- IrPt7 (Fm-3m), neutral Pt antisite on the Ir site (PtIr), periodic cell with 32 atoms: rMS-RPBEl N(E) within ~0.4 eV of E_F 1.463 states/eV per atom
- ScRh3Si7 (R-3c), substitutional As on the Si site (AsSi) (8-fold site), 1 out of 28: HSE06 N(E) within ~0.4 eV of E_F 0.185 states/eV per atom
- MgScPt (Pnma): LDA N(E) within ~0.4 eV of E_F 0.667 states/eV per atom
- BaCu2Al3 (P6/mmm), substitutional Ni on the Cu site (NiCu), 1 out of 12: HSE06 N(E) within ~0.4 eV of E_F 0.311 states/eV per atom
- Hf3NbAl2 (P-3m1): HSE06 N(E) within ~0.4 eV of E_F 0.632 states/eV per atom
- BaIr2BP (I4mm), C substituting for B, 1 in 5: TM N(E) within ~0.4 eV of E_F 0.274 states/eV per atom
- Zr5Ti2N7 (I4/mmm): r2SCAN+SOC N(E) within ~0.4 eV of E_F 0.385 states/eV per atom
- Pd2AuSi4 (R-3m), neutral Pd-on-Si antisite (6-fold site), 28-atom cell: AM05 N(E) within ~0.4 eV of E_F 0.353 states/eV per atom
- NbNi2Al (P63/mmc): LDA N(E) within ~0.4 eV of E_F 0.574 states/eV per atom
- ZrNbMn4 (F-43m), neutral Mn antisite on the Zr site (MnZr), periodic cell with 24 atoms: r2SCAN N(E) within ~0.4 eV of E_F 0.928 states/eV per atom, degree of spin polarisation around E_F 22.23 %, M_tot per cell 25.73 μB, highest spin moment of any atom 3.587 μB
- YRh3Cu2 (P6/mmm), neutral Y vacancy, 36-atom cell: HSE06 N(E) within ~0.4 eV of E_F 0.698 states/eV per atom
- Zr5AlC2 (P-6m2): r2SCAN N(E) within ~0.4 eV of E_F 0.495 states/eV per atom